A1 (fcc) Cu as an ideal crystal, tension normal to (001) at 0 K, lateral lattice fixed, no shear, smallest cell so no slip is possible, tensile stress positive; DFT (r2SCAN); normal stress σ at a strain of 0%: 0.0 GPa; normal stress σ at a strain of 3%: 5.3 GPa; normal stress σ at a strain of 6%: 10.1 GPa; normal stress σ at a strain of 9%: 14.1 GPa; normal stress σ at a strain of 12%: 17.3 GPa; normal stress σ at a strain of 15%: 20.0 GPa
a single Ag adatom at a B step (with a triangular microfacet) of Rh(111); r2SCAN+rVV10 (remark: this method missed its lab check on metal adatoms; the slab's magnetism may be an artefact); adsorption energy at the step foot, relative to the free atom (negative = bound): -3.409 eV
glassy Y2O3, reaction Y-O + NH3 → Y-NH2 + H-O of one molecule with one Y-O bond, activated complex, typical 2.44 Å Y–O bond, attacked Y bonded to 6 O, the O that leaves bonded to 4 Y at 100°, 106° and 142° to the bond; r2SCAN+rVV10 (remark: a learned potential made the glass; other bonds change too; the attacked bond doesn't fully break); imaginary-mode wavenumber with the rest of the host held rigid: 1064 1/cm; Y–O distance (attacked atom to leaving atom): 2.69 Å; separation between the Y under attack and the incoming molecule's N: 2.48 Å; distance d(N–H) between the molecule's N and the H being transferred: 1.30 Å; distance between the leaving O and the transferred H: 1.24 Å
the transition state of the gas-phase oxidative addition Rh(Me-amd)(CO)2 + Cl2 → Rh(Me-amd)Cl2(CO)2, singlet path; Me-amd: N,N'-dimethylacetamidinate; ωB97X-D3(BJ) (remark: spin-contaminated); chlorine–chlorine separation in the breaking bond: 2.58 Å; Mayer bond-order index for the dissociating Cl-Cl bond: 0.45; Rh-Cl distance of the shorter forming bond: 2.50 Å; Mayer bond order between Rh and Cl in the shorter forming bond: 0.64; Rh···Cl distance, longer forming bond: 3.12 Å; Mayer bond index of the longer forming Rh-Cl bond: 0.17
cristobalite-like GeSe2 (I-42d), Pt on Ge's site; hybrid DFT (HSE06); closest platinum–selenium distance, charge state -2: 2.44 Å; magnitude of the Pt displacement from its lattice site for defect charge -2: 0.04 Å; closest platinum–selenium distance, charge state -3: 2.44 Å; magnitude of the Pt displacement from its lattice site for defect charge -3: 0.62 Å; closest platinum–selenium distance, charge state -4: 2.45 Å; magnitude of the Pt displacement from its lattice site for defect charge -4: 0.80 Å
Si-substituted perovskite SrZrO3 (1 Si on Zr sites per 8 formula units), space group R-3, zero stress, pseudocubic axes with a ≤ b ≤ c; DFT (PBEsol) (remark: the same calculation in PBEsol on the r2SCAN+rVV10 structure missed its lab check); optical dielectric constant ε_opt (E ∥ a): 4.63; ε_∞ (E ∥ b): 4.63; optical-frequency dielectric constant for E ∥ c: 4.63
the aqueous oxidation of the Ge-Si bond of GeH3-SiH3 (a cluster model of SiGe) by H2O2 with HF, 3 further explicit waters, etchant at 1 mol/L, its parts already together, multistep oxidation; PBE0-D3(BJ)/SMD//B3LYP-D4 (remark: this method missed its lab check); relative Gibbs energy of the pre-reactive complex (25 °C, separated reactants as zero): 22.0 kJ mol⁻¹; ΔG of the pre-cleavage intermediate measured from the separated reactants at 25 °C: 103.4 kJ mol⁻¹; Gibbs energy of the second transition state relative to the separated reactants (Ge-O forms, Ge-Si breaks, O-O breaks and 2 H transfers, 25 °C): 113.6 kJ/mol; product-complex free energy at 25 °C, referenced to the free reactants: -394.9 kJ mol⁻¹
vacancy-compensated Ba-doped Pca2₁ Hf0.5Zr0.5O2, Ba on 3.12% of cation sites and vacancies on 1.56% of O sites, epitaxial constraint: polar phase (111), biaxial strain 0%, orientation of lowest energy for this phase, 1 SQS, Zr16Hf15BaO63; r2SCAN+rVV10; effective coordination number of O: 3.3; mean bond length around O: 2.136 Å
transition state for the insertion reaction WO2Cl2 + GeH2 → WO2(GeH2Cl)Cl in the gas phase, step 2 of 2 on the singlet surface; ωB97X-D3(BJ); magnitude of ν_imag: 44 1/cm; sum of Hirshfeld charges on the atoms of the first reactant: -0.19 e
OH-terminated α-cristobalite SiO2(101), 4.9 single SiOH/nm², reaction O-VO(OiPr)2* → O-VO(OH)(OiPr)* + MeCH=CH2 (alkene elimination; following O-H* + VO(OiPr)3 → O-VO(OiPr)2* + iPrOH; the grafted V is bonded to one O of the surface), slab model with a 1.63 nm² lateral cell; r2SCAN+rVV10; ZPE correction to the barrier: -0.16 eV; difference in zero-point energy between the separated products and the reactant state (products minus reactant): -0.15 eV
gas-phase reaction Mo((CH3)3CN)2(N(CH3)2)2 + SiH3OH → Mo((CH3)3CN)2(N(CH3)2)(OSiH3) + HN(CH3)2, second reactant: a molecular model of a lone silanol, in its smallest model; surface modeled: silica; transition-state theory with Eckart tunneling on PW6B95-D3(BJ)//ωB97X-D3(BJ) (remark: not checked against measurements; overstated, as the saddle lies below the reactants); log₁₀[k_∞(100 °C)/(cm³ molec⁻¹ s⁻¹)]: -15.1; log₁₀[k_∞(200 °C)/(cm³ molec⁻¹ s⁻¹)]: -15.4; log₁₀[k_∞(300 °C)/(cm³ molec⁻¹ s⁻¹)]: -15.5; log₁₀[k_∞(400 °C)/(cm³ molec⁻¹ s⁻¹)]: -15.5
Au (Fm-3m), freestanding [110]-oriented nanowire, 2.3 nm in diameter,, 69 atoms/cell; DFT (r2SCAN) (remark: not checked against measurements); formation energy per atom relative to the parent bulk crystal at 0 K: 0.187 eV atom⁻¹; excess energy per unit nominal surface area at 0 K: 0.98 J/m^2